DFT results

We ran GGA-PBEsol on a neutral Y-site vacancy (next to 4 Bi and 2 S) in tetragonal Y5Bi4S (I4/m) (relative to the pure elements, supercell of 30 atoms) and found that its formation energy is 2.55 eV.
We ran SCAN+rVV10 on a neutral Zr vacancy (next to 12 Co and 4 Zr) in Zr3NbCo8 (Cm) (36-atom cell, from the pure elements) (remark: doubtful: it includes the strain energy of another functional's geometry) and found that its formation energy is 1.72 eV.
When a neutral P-site vacancy in tetragonal GaB4P4Sb (I-4) (relative to the pure elements, supercell of 30 atoms) is calculated with SevenNet-l3i5 (machine-learned potential), the formation energy is 3.44 eV.
When neutral antisite Al on the Mo sublattice in tetragonal TiNbMoAl5 (P4/mmm) (relative to the pure elements, supercell of 32 atoms) is calculated with HSE (remark: doubtful: it includes the strain energy of another functional's geometry), the formation energy is -0.88 eV.
When neutral antisite Sb on the P sublattice (site 1 of 2) in monoclinic In6P2As3Sb (C2) (relative to the pure elements, supercell of 36 atoms) is calculated with HSE (remark: doubtful: it includes the strain energy of another functional's geometry), the formation energy is 0.34 eV.
We ran optPBE-vdW on a neutral Ga vacancy (site 3 of 4) in YCu4Ga8 (C2/m) (26-atom cell, from the pure elements) (remark: doubtful: it includes the strain energy of another functional's geometry) and found that its formation energy is -0.47 eV.
We ran SevenNet-l3i5 (machine-learned potential) on a neutral Si-site vacancy (site 2 of 3) in trigonal ordered Ge0.75Si0.25 (P3) (72-site supercell, μ_Ge at the Ge-rich limit) and found that its formation energy is 1.60 eV.
We ran mBEEF on a neutral Tl-site vacancy in triclinic TlBi2Cl7 (P-1) (relative to the pure elements, supercell of 40 atoms) (remark: doubtful: it includes the strain energy of another functional's geometry) and found that its formation energy is 3.37 eV.
We ran r²SCAN on a neutral Cr-site vacancy (site 1 of 3) in trigonal Cr3HfTi2N6 (P3m1) (relative to the pure elements, supercell of 48 atoms) and found that its formation energy is 1.06 eV.
When neutral antisite Nb on the Rh sublattice in tetragonal Nb2RhCo2 (P4/mbm) (relative to the pure elements, supercell of 30 atoms) is calculated with r²SCAN, the formation energy is 0.86 eV.
When a neutral Zr vacancy (6-fold site) in Zr2Mo2C3 (R3m) (28-atom cell, from the pure elements) is calculated with r²SCAN, the formation energy is 4.56 eV.
We ran GGA-PBEsol on a neutral Cs-site vacancy in rhombohedral CsCrTe2 (R3m) (relative to the pure elements, supercell of 28 atoms) and found that its formation energy is 1.43 eV.